Relaxed structures from a DFT study of Zn on Ga's site next to interstitial H in InGaAs2 (P-4m2)

They can include metastable forms and reference structures, such as a clean host or a free molecule. Learned potentials proposed many of the starting structures, and made any amorphous part.

A periodic cell (As128Ga63HIn64Zn), relaxed in HSE06:
257
Lattice="-16.6389 0 11.8528 16.6389 0 11.8528 0 16.6389 -11.8528" pbc="T T T"
As 0.009 14.546 -10.236
As 2.086 16.599 -7.504
In 0 8.319 -5.924
In -4.16 12.479 -5.927
In 0.001 12.48 -5.926
In -4.168 16.636 -5.921
In 4.159 16.607 -5.915
As -0.001 6.24 -4.326
As -4.16 10.4 -4.331
As -0.001 10.399 -4.331
As 4.16 10.395 -4.328
As 4.168 14.542 -4.315
As -8.317 14.554 -4.334
As -4.161 14.556 -4.33
As -0.006 14.56 -4.333
As 8.317 14.557 -4.333
Ga 2.083 6.241 -2.958
Ga -6.24 10.401 -2.963
Ga -2.08 10.401 -2.962
Ga 2.079 10.399 -2.962
Ga 6.241 10.398 -2.962
Ga -6.239 14.557 -2.963
Ga -2.08 14.557 -2.963
Ga 2.076 14.558 -2.965
Ga 6.244 14.552 -2.955
As -2.08 8.322 -1.594
As 2.08 8.32 -1.59
As -6.24 12.479 -1.593
As -2.082 12.48 -1.594
As 2.078 12.479 -1.595
As 6.243 12.475 -1.589
As -10.388 16.631 -1.606
As -6.234 16.637 -1.598
As 10.386 16.636 -1.603
In -0.019 4.256 -0.062
In -8.318 8.322 0.004
In -4.161 8.324 -0.001
In 0 8.325 0.005
In 4.163 8.324 0.002
In 8.32 8.319 0.002
In -12.476 12.475 0.002
In -8.319 12.48 0.002
In -4.16 12.48 0.001
In -0.001 12.482 0
In 4.159 12.482 0
In 8.32 12.477 0.004
In -12.448 16.63 0.009
In -8.312 16.636 -0.003
In 8.309 16.637 -0.002
In 12.459 16.626 -0.006
As -0.395 2.08 1.368
As -4.271 2.08 1.575
As -8.324 6.24 1.595
As -4.166 6.243 1.595
As 4.17 6.249 1.599
As 8.323 6.239 1.595
As 0.009 6.253 1.617
As -12.48 10.395 1.596
As -8.321 10.4 1.597
As -4.16 10.401 1.596
As 0 10.405 1.597
As 4.159 10.404 1.596
As 8.318 10.399 1.597
As 12.479 10.398 1.596
As -12.469 14.55 1.599
As -8.315 14.56 1.595
As -4.157 14.56 1.595
As 0 14.562 1.594
As 4.157 14.561 1.595
As 8.315 14.559 1.595
As 12.473 14.556 1.595
H 0.767 2.08 2.345
Ga -2.264 2.08 2.991
Ga -10.404 6.239 2.965
Ga -6.247 6.239 2.965
Ga -2.089 6.238 2.963
Ga 6.248 6.236 2.97
Ga 2.105 6.253 2.984
Ga -10.401 10.399 2.964
Ga -6.241 10.4 2.961
Ga -2.08 10.4 2.964
Ga 2.081 10.412 2.965
Ga 6.238 10.4 2.964
Ga 10.398 10.399 2.961
Ga 14.559 10.399 2.964
Ga -14.534 14.546 2.984
Ga -10.39 14.563 2.971
Ga -6.236 14.561 2.962
Ga -2.078 14.56 2.964
Ga 2.079 14.565 2.964
Ga 6.235 14.56 2.965
Ga 10.392 14.56 2.965
Ga 14.55 14.561 2.963
Zn 2.578 2.08 3.258
As -2.089 0 4.336
As -6.25 4.16 4.334
As -2.089 4.16 4.336
As 2.087 4.201 4.349
As 6.243 4.154 4.331
As -10.401 8.319 4.332
As -6.239 8.32 4.33
As -2.08 8.318 4.331
As 2.081 8.339 4.334
As 6.24 8.321 4.332
As 10.396 8.321 4.327
As -14.558 12.46 4.334
As -10.399 12.478 4.332
As -6.243 12.478 4.327
As -2.079 12.479 4.332
As 2.079 12.488 4.333
As 6.238 12.48 4.332
As 10.4 12.478 4.33
As 14.559 12.481 4.331
In 0.012 0.004 5.925
In -12.483 4.16 5.931
In -8.326 4.163 5.93
In -4.168 4.163 5.932
In 0.012 4.156 5.925
In 4.159 4.192 5.939
In 8.319 4.161 5.924
In 12.48 4.163 5.926
In -12.48 8.318 5.928
In -8.319 8.323 5.924
In -4.16 8.32 5.925
In 0.001 8.32 5.927
In 4.161 8.326 5.928
In 8.318 8.322 5.926
In 12.474 8.327 5.918
In -12.478 12.473 5.928
In -8.321 12.477 5.926
In -4.165 12.471 5.918
In 0 12.48 5.928
In 4.159 12.481 5.928
In 8.32 12.477 5.924
In -4.159 16.636 5.925
In 0 16.636 5.93
In 8.312 16.636 5.93
As -12.482 2.08 7.528
As -8.32 2.08 7.521
As -4.161 2.08 7.521
As 0.002 2.08 7.521
As 4.161 2.08 7.505
As 8.316 2.08 7.518
As 12.473 2.08 7.518
As -12.479 6.24 7.525
As -8.317 6.245 7.519
As -4.161 6.243 7.523
As -0.006 6.239 7.519
As 8.317 6.242 7.519
As 12.467 6.249 7.51
As 4.168 6.258 7.538
As -8.319 10.399 7.522
As -4.16 10.399 7.522
As -0.001 10.4 7.522
As 4.16 10.404 7.525
As 8.32 10.4 7.522
As -4.172 14.55 7.51
As -0.001 14.559 7.527
As 4.16 14.559 7.525
Ga -14.563 2.08 8.895
Ga -10.397 2.08 8.891
Ga -6.239 2.08 8.89
Ga -2.079 2.08 8.887
Ga 2.088 2.08 8.882
Ga 6.232 2.08 8.881
Ga 10.392 2.08 8.886
Ga -10.393 6.245 8.886
Ga -6.239 6.242 8.89
Ga -2.08 6.242 8.89
Ga 2.076 6.241 8.887
Ga 6.244 6.247 8.898
Ga 10.392 6.245 8.885
Ga 14.542 6.256 8.871
Ga -6.24 10.398 8.89
Ga -2.08 10.398 8.891
Ga 2.079 10.4 8.891
Ga 6.241 10.401 8.891
Ga -2.097 14.543 8.871
Ga -6.247 14.554 8.886
Ga 2.083 14.558 8.895
Ga 6.246 14.554 8.886
As -10.388 4.168 10.247
As 14.528 4.177 10.23
As -2.111 16.622 10.23
As -2.078 0 10.255
As 2.079 0 10.253
As 6.234 0 10.253
As -14.539 4.159 10.267
As -6.234 4.162 10.255
As -2.078 4.16 10.255
As 2.079 4.16 10.253
As 6.234 4.16 10.253
As 10.386 4.163 10.25
As -10.398 8.32 10.259
As -6.24 8.32 10.259
As -2.082 8.319 10.259
As 2.078 8.32 10.258
As 6.243 8.325 10.264
As 10.398 8.321 10.258
As -6.241 12.478 10.258
As -2.08 12.477 10.259
As 2.08 12.479 10.263
As 6.241 12.479 10.259
In 0.001 0.001 11.849
In 4.156 -0.001 11.85
In -8.312 4.163 11.849
In 0.001 4.159 11.849
In 4.156 4.161 11.85
In 12.459 4.173 11.846
In -0.02 16.543 11.791
In -4.155 -0.001 11.851
In -12.448 4.169 11.862
In -4.155 4.161 11.851
In 8.308 4.162 11.85
In -4.16 8.319 11.854
In -0.001 8.317 11.852
In 4.159 8.317 11.852
In -4.161 12.475 11.851
In 0 12.473 11.858
As -12.356 2.08 13.408
As -8.258 2.08 13.439
As -4.137 2.08 13.445
As 0.003 2.08 13.445
As 4.145 2.08 13.444
As 8.275 2.08 13.442
As -4.157 6.239 13.448
As 0 6.237 13.447
As 4.157 6.238 13.448
As 0 10.393 13.45
Ga -10.325 2.08 14.79
Ga -6.203 2.08 14.817
Ga -2.068 2.08 14.817
Ga 2.074 2.08 14.817
Ga 6.212 2.08 14.819
Ga 10.328 2.08 14.822
Ga -6.236 6.238 14.815
Ga -2.078 6.239 14.816
Ga 2.079 6.235 14.817
Ga 2.08 10.388 14.818
As -10.396 0.006 16.184
As -6.236 0 16.185
As -2.078 0 16.186
As 2.078 0.003 16.187
As 6.232 0.001 16.187
As 10.389 0 16.187
As -6.236 4.16 16.185
As -2.078 4.16 16.186
As 2.078 4.158 16.187
As 6.233 4.159 16.187
As -2.079 8.32 16.185
As 2.079 8.311 16.186
In -8.32 -0.001 17.777
In 4.155 0 17.784
In 0 4.163 17.782
As 0 2.08 19.377
Ga -2.085 2.08 20.732
As 2.099 0.001 22.12

A periodic cell (As128Ga63HIn64Zn), relaxed in DD-r2SCAN (8% exact exchange):
257
Lattice="-16.5781 0 11.8196 16.5781 0 11.8196 0 16.5781 -11.8196" pbc="T T T"
As 0.01 14.492 -10.203
As 2.078 16.542 -7.491
In 0.001 8.288 -5.907
In -4.144 12.433 -5.91
In 0.001 12.434 -5.909
In 4.144 16.549 -5.9
In -8.295 16.575 -5.905
In -4.152 16.575 -5.904
As 0 6.217 -4.31
As -4.144 10.362 -4.315
As 0 10.361 -4.314
As 4.146 10.357 -4.312
As -8.286 14.5 -4.318
As -4.145 14.502 -4.314
As -0.005 14.507 -4.318
As 4.153 14.49 -4.301
As 8.287 14.504 -4.317
Ga -6.216 10.363 -2.954
Ga -2.072 10.363 -2.954
Ga 2.072 10.361 -2.953
Ga 6.219 10.36 -2.953
Ga -10.354 14.501 -2.958
Ga -6.215 14.504 -2.954
Ga -2.072 14.504 -2.955
Ga 2.069 14.505 -2.957
Ga 2.076 6.219 -2.95
Ga 6.221 14.499 -2.947
As -2.071 8.291 -1.592
As 2.073 8.29 -1.589
As -6.216 12.433 -1.592
As -2.073 12.434 -1.593
As 2.071 12.434 -1.594
As 6.22 12.429 -1.589
As -10.35 16.571 -1.604
As -6.211 16.576 -1.597
As 10.349 16.575 -1.601
In -0.015 4.24 -0.06
In -8.288 8.291 0.004
In -4.145 8.293 -0.001
In 0.001 8.295 0.006
In 4.148 8.294 0.003
In 8.29 8.288 0.002
In -12.43 12.429 0.003
In -8.288 12.434 0.002
In -4.144 12.434 0.001
In -0.001 12.437 0
In 4.144 12.436 0
In 8.291 12.431 0.004
In -12.402 16.57 0.011
In -8.282 16.576 -0.003
In 8.279 16.576 -0.002
In 12.416 16.566 -0.006
As -0.386 2.072 1.372
As -4.253 2.072 1.576
As 4.258 2.072 1.559
As -8.293 6.216 1.595
As -4.15 6.22 1.595
As 0.01 6.231 1.617
As 4.156 6.226 1.599
As 8.294 6.216 1.595
As -12.434 10.356 1.595
As -8.29 10.362 1.596
As -4.144 10.362 1.596
As 0.001 10.368 1.597
As 4.144 10.366 1.595
As 8.289 10.361 1.596
As 12.434 10.36 1.596
As -12.422 14.497 1.599
As -8.284 14.506 1.595
As -4.141 14.507 1.595
As 0.001 14.509 1.594
As 4.143 14.508 1.594
As 8.285 14.506 1.595
As 12.428 14.502 1.595
H 0.776 2.072 2.349
Ga -2.252 2.072 2.984
Ga -10.365 6.216 2.957
Ga -6.223 6.216 2.957
Ga -2.08 6.215 2.955
Ga 2.098 6.229 2.976
Ga 6.226 6.213 2.962
Ga -10.362 10.361 2.956
Ga -6.217 10.361 2.954
Ga -2.071 10.362 2.956
Ga 2.074 10.373 2.957
Ga 6.216 10.362 2.956
Ga 10.361 10.361 2.953
Ga 14.507 10.361 2.956
Ga -14.48 14.493 2.976
Ga -10.352 14.51 2.962
Ga -6.213 14.508 2.954
Ga -2.069 14.507 2.956
Ga 2.072 14.511 2.956
Ga 6.213 14.507 2.957
Ga 10.355 14.507 2.957
Ga 14.498 14.508 2.955
Zn 2.554 2.072 3.243
As -2.08 0 4.321
As -6.226 4.145 4.319
As -2.08 4.144 4.321
As 6.221 4.138 4.315
As 2.078 4.181 4.329
As -10.362 8.288 4.317
As -6.216 8.29 4.314
As -2.071 8.288 4.316
As 2.074 8.308 4.318
As 6.217 8.291 4.317
As 10.358 8.29 4.312
As -14.504 12.414 4.318
As -10.361 12.432 4.317
As -6.22 12.433 4.312
As -2.07 12.434 4.316
As 2.073 12.442 4.318
As 6.216 12.435 4.317
As 10.362 12.433 4.314
As 14.507 12.435 4.316
In 0.014 0.005 5.908
In -12.437 4.145 5.915
In -8.295 4.147 5.914
In -4.152 4.148 5.916
In 0.014 4.14 5.907
In 8.289 4.146 5.907
In 12.435 4.147 5.91
In 4.144 4.174 5.919
In -12.433 8.287 5.911
In -8.287 8.292 5.907
In -4.144 8.289 5.909
In 0.001 8.289 5.911
In 4.146 8.295 5.912
In 8.289 8.291 5.91
In 12.43 8.297 5.902
In -12.432 12.428 5.912
In -8.29 12.432 5.91
In -4.148 12.426 5.902
In 0.001 12.435 5.912
In 4.145 12.435 5.911
In 8.291 12.431 5.907
In -4.143 16.576 5.91
In 0.001 16.575 5.913
As -12.435 2.072 7.511
As -8.288 2.072 7.504
As -4.145 2.072 7.504
As 0.002 2.072 7.504
As 4.146 2.072 7.488
As 8.287 2.072 7.501
As 12.429 2.072 7.502
As -12.432 6.217 7.507
As -8.286 6.222 7.502
As -4.145 6.22 7.506
As -0.006 6.215 7.502
As 4.153 6.233 7.519
As 8.287 6.219 7.502
As 12.423 6.226 7.494
As -8.288 10.361 7.505
As -4.144 10.361 7.505
As 0 10.362 7.505
As 4.146 10.366 7.508
As 8.29 10.362 7.505
As -4.155 14.497 7.494
As 0 14.505 7.51
As 4.146 14.505 7.507
Ga 14.49 6.232 8.848
Ga -2.088 14.49 8.848
Ga -14.508 2.072 8.869
Ga -10.358 2.072 8.867
Ga -6.216 2.072 8.865
Ga -2.07 2.072 8.862
Ga 2.081 2.072 8.857
Ga 6.21 2.072 8.856
Ga 10.355 2.072 8.861
Ga -10.354 6.221 8.862
Ga -6.216 6.219 8.865
Ga -2.072 6.219 8.865
Ga 2.069 6.218 8.862
Ga 6.221 6.224 8.872
Ga 10.355 6.222 8.861
Ga -6.216 10.36 8.865
Ga -2.072 10.36 8.866
Ga 2.072 10.362 8.866
Ga 6.219 10.363 8.867
Ga -6.223 14.501 8.861
Ga 2.076 14.504 8.87
As -2.07 0 10.222
As 2.072 0 10.22
As 6.212 0 10.221
As -14.484 4.143 10.234
As -6.211 4.146 10.223
As -2.07 4.145 10.222
As 2.072 4.144 10.22
As 6.212 4.144 10.221
As 10.349 4.148 10.218
As -10.35 4.152 10.216
As 14.478 4.161 10.2
As -10.359 8.29 10.227
As -6.216 8.29 10.227
As -2.073 8.289 10.227
As 2.071 8.289 10.226
As 6.22 8.293 10.231
As 10.361 8.291 10.226
As -6.218 12.432 10.226
As -2.071 12.432 10.227
As 2.073 12.433 10.23
As 6.219 12.433 10.227
As -2.1 16.562 10.2
In -4.14 -0.001 11.819
In 0.002 0.001 11.816
In 4.142 -0.001 11.817
In -8.282 4.147 11.817
In -4.14 4.145 11.818
In 0.002 4.144 11.816
In 4.142 4.145 11.817
In 8.279 4.147 11.817
In -12.402 4.153 11.83
In 12.416 4.157 11.814
In -4.144 8.288 11.821
In -0.001 8.286 11.819
In 4.144 8.286 11.819
In -4.145 12.43 11.819
In 0.001 12.427 11.825
In -0.015 16.482 11.76
As -8.23 2.072 13.406
As -4.122 2.072 13.411
As 0.003 2.072 13.411
As 4.13 2.072 13.41
As 8.246 2.072 13.409
As -4.141 6.216 13.414
As 0.001 6.214 13.413
As 4.143 6.215 13.414
As 0.001 10.355 13.416
Ga -10.292 2.072 14.749
Ga -6.182 2.072 14.776
Ga -2.06 2.072 14.776
Ga 2.067 2.072 14.776
Ga 6.19 2.072 14.778
Ga 10.292 2.072 14.781
Ga -6.213 6.215 14.774
Ga -2.069 6.216 14.775
Ga 2.072 6.212 14.775
Ga 2.074 10.35 14.777
As -10.357 0.006 16.135
As -6.212 0 16.136
As -2.069 0 16.138
As 2.071 0.002 16.138
As 6.211 0.001 16.139
As 10.352 0 16.138
As -6.212 4.144 16.136
As -2.069 4.144 16.138
As 2.071 4.142 16.138
As 6.21 4.144 16.139
As -2.07 8.289 16.136
As 2.073 8.281 16.137
In -8.289 -0.001 17.727
In 4.141 0 17.735
In 0.001 4.147 17.733
As 0.001 2.072 19.326
Ga -2.076 2.072 20.676
As 2.094 0.001 22.054

A periodic cell (As128Ga63HIn64Zn), relaxed in r2SCAN:
257
Lattice="-16.6122 0 11.8448 16.6122 0 11.8448 0 16.6122 -11.8448" pbc="T T T"
As 0.011 14.521 -10.223
As 2.082 16.579 -7.51
In 0.001 8.305 -5.92
In -4.153 12.459 -5.923
In 0.001 12.459 -5.921
In -8.312 16.609 -5.918
In -4.161 16.609 -5.916
In 4.152 16.584 -5.914
As 0 6.23 -4.318
As -4.152 10.383 -4.323
As 0 10.382 -4.323
As 4.155 10.379 -4.32
As -8.303 14.53 -4.326
As -4.154 14.532 -4.322
As -0.005 14.537 -4.326
As 4.161 14.521 -4.31
As 8.304 14.534 -4.326
Ga 2.08 6.232 -2.956
Ga -6.229 10.384 -2.961
Ga -2.076 10.384 -2.96
Ga 2.077 10.382 -2.96
Ga 6.232 10.381 -2.959
Ga -10.376 14.531 -2.964
Ga -6.228 14.533 -2.96
Ga -2.076 14.534 -2.961
Ga 2.074 14.535 -2.964
Ga 6.234 14.529 -2.954
As -2.076 8.308 -1.597
As 2.078 8.307 -1.594
As -6.229 12.459 -1.596
As -2.077 12.46 -1.597
As 2.075 12.46 -1.598
As 6.233 12.455 -1.593
As -10.372 16.605 -1.608
As -6.224 16.61 -1.601
As 10.371 16.609 -1.605
In -0.014 4.249 -0.06
In -8.305 8.308 0.004
In -4.153 8.31 -0.001
In 0.001 8.312 0.006
In 4.157 8.31 0.003
In 8.307 8.306 0.002
In -12.455 12.455 0.003
In -8.305 12.46 0.002
In -4.153 12.46 0.001
In 0 12.462 0
In 4.153 12.462 0
In 8.307 12.457 0.004
In -12.428 16.605 0.011
In -8.299 16.61 -0.003
In 8.296 16.61 -0.002
In 12.441 16.6 -0.006
As -0.386 2.077 1.376
As -4.26 2.076 1.581
As 4.263 2.077 1.566
As -8.31 6.229 1.599
As -4.158 6.233 1.599
As 0.011 6.244 1.621
As 4.164 6.238 1.603
As 8.311 6.229 1.6
As -12.459 10.378 1.6
As -8.307 10.383 1.601
As -4.152 10.384 1.6
As 0.001 10.389 1.601
As 4.153 10.388 1.6
As 8.305 10.382 1.601
As 12.46 10.381 1.6
As -12.448 14.527 1.603
As -8.302 14.536 1.6
As -4.15 14.536 1.599
As 0.001 14.539 1.598
As 4.152 14.538 1.599
As 8.302 14.536 1.599
As 12.454 14.532 1.599
H 0.787 2.077 2.349
Ga -2.254 2.076 2.991
Ga -10.386 6.228 2.963
Ga -6.236 6.228 2.963
Ga -2.085 6.228 2.961
Ga 2.102 6.242 2.982
Ga 6.239 6.226 2.969
Ga -10.383 10.382 2.963
Ga -6.23 10.383 2.96
Ga -2.076 10.383 2.962
Ga 2.078 10.394 2.963
Ga 6.229 10.383 2.963
Ga 10.382 10.383 2.96
Ga 14.536 10.382 2.962
Ga -14.51 14.524 2.982
Ga -10.373 14.54 2.969
Ga -6.226 14.538 2.961
Ga -2.074 14.536 2.962
Ga 2.076 14.541 2.962
Ga 6.226 14.537 2.963
Ga 10.376 14.537 2.963
Ga 14.527 14.538 2.962
Zn 2.552 2.077 3.247
As -2.084 0 4.33
As 6.234 4.147 4.323
As -6.239 4.153 4.327
As -2.084 4.153 4.33
As 2.082 4.186 4.335
As -10.383 8.305 4.325
As -6.229 8.307 4.322
As -2.076 8.305 4.324
As 2.079 8.325 4.327
As 6.23 8.308 4.325
As 10.38 8.307 4.32
As -14.534 12.441 4.327
As -10.382 12.458 4.325
As -6.232 12.458 4.32
As -2.075 12.459 4.325
As 2.077 12.467 4.326
As 6.229 12.46 4.325
As 10.384 12.458 4.322
As 14.536 12.46 4.324
In 0.014 0.005 5.92
In 0.014 4.148 5.92
In -12.463 4.153 5.928
In -8.312 4.156 5.927
In -4.161 4.157 5.928
In 4.151 4.182 5.931
In 8.306 4.154 5.92
In 12.46 4.156 5.922
In -12.459 8.304 5.924
In -8.304 8.309 5.92
In -4.153 8.306 5.922
In 0.001 8.306 5.924
In 4.155 8.312 5.925
In 8.306 8.308 5.922
In 12.455 8.314 5.915
In -12.458 12.454 5.925
In -8.307 12.457 5.922
In -4.157 12.451 5.915
In 0.001 12.46 5.925
In 4.153 12.461 5.924
In 8.308 12.456 5.92
In -4.152 16.61 5.922
In 0 16.609 5.926
As -12.46 2.076 7.528
As -8.305 2.076 7.521
As -4.154 2.077 7.521
As 0.003 2.077 7.521
As 4.154 2.077 7.505
As 8.304 2.077 7.518
As 12.455 2.077 7.519
As -12.458 6.23 7.524
As -8.303 6.235 7.519
As -4.154 6.233 7.523
As -0.005 6.228 7.519
As 4.161 6.245 7.535
As 8.304 6.231 7.519
As 12.448 6.239 7.51
As -8.305 10.382 7.522
As -4.152 10.382 7.522
As 0 10.383 7.522
As 4.154 10.387 7.525
As 8.307 10.383 7.522
As -4.164 14.526 7.511
As 0 14.535 7.527
As 4.154 14.535 7.524
Ga -14.538 2.077 8.888
Ga -10.379 2.076 8.886
Ga -6.229 2.076 8.884
Ga -2.075 2.076 8.881
Ga 2.085 2.077 8.876
Ga 6.223 2.077 8.875
Ga 10.377 2.077 8.881
Ga -10.376 6.234 8.881
Ga -6.228 6.232 8.884
Ga -2.076 6.231 8.884
Ga 2.074 6.231 8.881
Ga 6.234 6.236 8.891
Ga 10.377 6.235 8.88
Ga 14.519 6.245 8.866
Ga -6.229 10.381 8.884
Ga -2.076 10.381 8.885
Ga 2.077 10.383 8.885
Ga 6.232 10.384 8.886
Ga -6.236 14.531 8.88
Ga -2.093 14.52 8.867
Ga 2.08 14.534 8.889
As -2.074 0 10.243
As 2.076 0 10.241
As 6.225 0 10.242
As -10.372 4.16 10.237
As -6.224 4.155 10.244
As -2.074 4.153 10.243
As 2.076 4.153 10.241
As 6.225 4.153 10.242
As 10.371 4.156 10.24
As 14.508 4.17 10.221
As -10.38 8.307 10.248
As -6.229 8.307 10.248
As -2.077 8.306 10.247
As 2.075 8.306 10.247
As 10.382 8.308 10.247
As -6.23 12.458 10.247
As -2.076 12.457 10.248
As 6.232 12.459 10.248
As -2.104 16.596 10.221
As -14.514 4.152 10.255
As 6.233 8.31 10.252
As 2.077 12.459 10.251
In -4.148 -0.001 11.844
In 0.002 0.001 11.842
In 4.15 -0.001 11.842
In -8.299 4.156 11.842
In -4.148 4.154 11.844
In 0.002 4.152 11.842
In 4.15 4.154 11.842
In 8.297 4.155 11.843
In 12.442 4.165 11.839
In -4.153 8.305 11.846
In -0.001 8.303 11.845
In 4.153 8.304 11.845
In -4.154 12.455 11.844
In -0.014 16.516 11.785
In -12.428 4.16 11.856
In 0.001 12.453 11.85
As -8.248 2.077 13.435
As -4.131 2.077 13.441
As 0.003 2.077 13.441
As 4.139 2.077 13.44
As 8.263 2.077 13.438
As -4.149 6.229 13.444
As 0.001 6.227 13.443
As 4.152 6.227 13.444
As 0.001 10.377 13.446
Ga -10.315 2.077 14.781
Ga -6.195 2.077 14.807
Ga -2.065 2.077 14.807
Ga 2.071 2.076 14.807
Ga 6.203 2.077 14.809
Ga 10.314 2.077 14.812
Ga -6.226 6.228 14.806
Ga -2.074 6.229 14.807
Ga 2.076 6.225 14.807
Ga 2.078 10.371 14.808
As -10.378 0.006 16.168
As -6.225 0 16.17
As -2.074 0 16.171
As 2.075 0.002 16.172
As 6.223 0.001 16.172
As 10.373 0 16.172
As -6.225 4.153 16.17
As -2.074 4.153 16.171
As 2.075 4.151 16.172
As 6.223 4.153 16.172
As -2.075 8.306 16.17
As 2.077 8.298 16.171
In -8.306 -0.001 17.765
In 4.15 0 17.773
In 0.001 4.156 17.771
As 0 2.077 19.369
Ga -2.08 2.077 20.72
As 2.099 0.001 22.1
